Computed values

r2SCAN meta-GGA gives orthorhombic Rh5Ti6V (Cmmm) a second-order elastic constant C44 of 60.9 GPa, a second-order elastic constant C55 of 60.8 GPa and a second-order elastic constant C66 of 80.2 GPa.
r2SCAN meta-GGA predicts that monoclinic As4FeRh (P2/m) has a second-order elastic constant C46 of -7.2 GPa.
r2SCAN meta-GGA predicts that monoclinic HfS3Zr (C2/m) has a second-order elastic constant C11 of 163 GPa, a second-order elastic constant C12 of 42.4 GPa, a second-order elastic constant C13 of 55.3 GPa, a second-order elastic constant C22 of 173 GPa, a second-order elastic constant C23 of 61.2 GPa and a second-order elastic constant C33 of 130 GPa.
r2SCAN meta-GGA predicts that rhombohedral CeNPZn (R-3m) has a second-order elastic constant C11 of 196 GPa, a second-order elastic constant C12 of 79.3 GPa, a second-order elastic constant C13 of 55.7 GPa, a second-order elastic constant C33 of 175 GPa, a second-order elastic constant C44 of 50.0 GPa and a second-order elastic constant C14 of 1.5 GPa.
r2SCAN meta-GGA predicts that tetragonal Si2Ta2V (P4/mbm) has a second-order elastic constant C11 of 371 GPa, a second-order elastic constant C12 of 109 GPa, a second-order elastic constant C13 of 156 GPa, a second-order elastic constant C33 of 330 GPa, a second-order elastic constant C44 of 169 GPa and a second-order elastic constant C66 of 141 GPa.
r2SCAN meta-GGA predicts that monoclinic Si2Y3Zn4 (C2/m) has a second-order elastic constant C44 of 70.5 GPa, a second-order elastic constant C55 of 42.1 GPa, a second-order elastic constant C66 of 72.4 GPa, a second-order elastic constant C15 of -18.4 GPa, a second-order elastic constant C25 of 2.9 GPa and a second-order elastic constant C35 of -17.3 GPa.
r2SCAN meta-GGA gives VNi2Al3 (P4/mmm) a second-order elastic constant C11 of 244 GPa, a second-order elastic constant C12 of 79.2 GPa, a second-order elastic constant C13 of 117 GPa, a second-order elastic constant C33 of 188 GPa, a second-order elastic constant C44 of 137 GPa and a second-order elastic constant C66 of 84.3 GPa.
r2SCAN meta-GGA predicts that SrAg2BSe4 (I222) has a second-order elastic constant C44 of 17.8 GPa, a second-order elastic constant C55 of 22.4 GPa and a second-order elastic constant C66 of 23.8 GPa.
r2SCAN meta-GGA predicts that orthorhombic InLa3Y (Cmcm) has a second-order elastic constant C44 of 19.5 GPa, a second-order elastic constant C55 of 29.3 GPa and a second-order elastic constant C66 of 27.1 GPa.
r2SCAN meta-GGA predicts that YScAu2Ga2 (P-3m1) has a second-order elastic constant C11 of 229 GPa, a second-order elastic constant C12 of 95.6 GPa, a second-order elastic constant C13 of 49.3 GPa, a second-order elastic constant C33 of 143 GPa, a second-order elastic constant C44 of 45.5 GPa and a second-order elastic constant C14 of 5.2 GPa.
r2SCAN meta-GGA gives orthorhombic Al2CuMgPd2Y3 (Amm2) a second-order elastic constant C44 of 34.1 GPa, a second-order elastic constant C55 of 51.0 GPa and a second-order elastic constant C66 of 53.2 GPa.
r2SCAN meta-GGA gives monoclinic C3Cr2Yb2 (C2/m) a second-order elastic constant C11 of 261 GPa, a second-order elastic constant C12 of 81.0 GPa, a second-order elastic constant C13 of 69.4 GPa, a second-order elastic constant C22 of 171 GPa, a second-order elastic constant C23 of 95.5 GPa and a second-order elastic constant C33 of 235 GPa.
r2SCAN meta-GGA predicts that orthorhombic NiPtSi4Y2 (Amm2) has a second-order elastic constant C44 of 74.1 GPa, a second-order elastic constant C55 of 76.2 GPa and a second-order elastic constant C66 of 65.9 GPa.
r2SCAN meta-GGA predicts that orthorhombic B2Ca3O6 (Pnnm) has a second-order elastic constant C11 of 191 GPa, a second-order elastic constant C12 of 69.1 GPa, a second-order elastic constant C13 of 78.4 GPa, a second-order elastic constant C22 of 167 GPa, a second-order elastic constant C23 of 49.2 GPa and a second-order elastic constant C33 of 173 GPa.
r2SCAN meta-GGA gives orthorhombic Ca3O4Zn (Pmn2_1) a second-order elastic constant C11 of 137 GPa, a second-order elastic constant C12 of 108 GPa, a second-order elastic constant C13 of 57.8 GPa, a second-order elastic constant C22 of 136 GPa, a second-order elastic constant C23 of 58.1 GPa and a second-order elastic constant C33 of 144 GPa.
r2SCAN meta-GGA gives monoclinic O8P2RhSr (C2/m) a second-order elastic constant C46 of -9.3 GPa.
r2SCAN meta-GGA gives tetragonal BaPr2S5Zn (I4/mcm) a second-order elastic constant C11 of 106 GPa, a second-order elastic constant C12 of 47.2 GPa, a second-order elastic constant C13 of 41.0 GPa, a second-order elastic constant C33 of 121 GPa, a second-order elastic constant C44 of 36.9 GPa and a second-order elastic constant C66 of 41.1 GPa.
r2SCAN meta-GGA gives monoclinic RhTa5 (C2/m) a second-order elastic constant C46 of 5.2 GPa.
r2SCAN meta-GGA gives Pd5Pt5Al2 (C2/m) a second-order elastic constant C11 of 267 GPa, a second-order elastic constant C12 of 185 GPa, a second-order elastic constant C13 of 181 GPa, a second-order elastic constant C22 of 268 GPa, a second-order elastic constant C23 of 192 GPa and a second-order elastic constant C33 of 265 GPa.
r²SCAN+rVV10 gives BiAuO3 (Pnma) a second-order elastic constant C11 of 85.9 GPa, a second-order elastic constant C12 of 54.8 GPa, a second-order elastic constant C13 of 24.3 GPa, a second-order elastic constant C22 of 169 GPa, a second-order elastic constant C23 of 41.5 GPa and a second-order elastic constant C33 of 142 GPa.
r²SCAN+rVV10 predicts that monoclinic As3Cd2Eu2 (C2/m) has a second-order elastic constant C11 of 96.8 GPa, a second-order elastic constant C12 of 24.4 GPa, a second-order elastic constant C13 of 32.2 GPa, a second-order elastic constant C22 of 107 GPa, a second-order elastic constant C23 of 46.0 GPa and a second-order elastic constant C33 of 89.7 GPa.
r2SCAN meta-GGA predicts that KN3O4 (P21/c) has a second-order elastic constant C46 of -0.3 GPa.
r²SCAN+rVV10 predicts that monoclinic BiLa6Te5 (C2/m) has a second-order elastic constant C46 of 26.7 GPa.
r2SCAN meta-GGA predicts that orthorhombic GaMgSnY (Pmmm) has a second-order elastic constant C44 of 44.1 GPa, a second-order elastic constant C55 of 33.9 GPa and a second-order elastic constant C66 of 36.6 GPa.